Calculated properties

BeHg4Se5 [I-4, tetragonal], (001) biaxial strain, ε∥ = +2%, ε⊥ = 0 by vdW-DF2 => lowest optical phonon at the zone centre (negative if imaginary) 16.10 cm⁻¹
1T-NbS2 [P-3m1] by r2SCAN+rVV10 => theoretical band gap 0.00 eV; vs expt.: NbS2 (2H, P63/mmc): band gap 0 eV (a metal, no gap)